Computed values

orthorhombic ordered Cd₀.₇₅Zn₀.₂₅O in #31; r2SCAN+rVV10; rigidity modulus: 19 GPa; tensile modulus: 53 GPa
HfTeSe4 in P2/m; r2SCAN+D4; theoretical density: 6.33 g/cm³